Calculations on a neutral vanadium vacancy in SrTiVO5 (C2/c) (32-atom supercell, elemental reference states) with PBEsol yield a defect formation energy of 4.39 eV.
Calculations on a neutral calcium vacancy in CaB2NbO6 (R-3) (40-atom supercell, elemental reference states) with PBEsol yield a defect formation energy of 3.02 eV.
With r²SCAN, we obtain for a neutral ruthenium antisite on the tantalum site in TaRuRh2 (P4/mmm) (32-atom supercell, elemental reference states) a defect formation energy of 2.54 eV.
With HSE06, we obtain for a neutral platinum interstitial in Ba6IrPtAu2 (R3) (30-atom supercell, elemental reference states) (remark: doubtful: it includes the strain energy of another functional's geometry) a defect formation energy of -1.21 eV.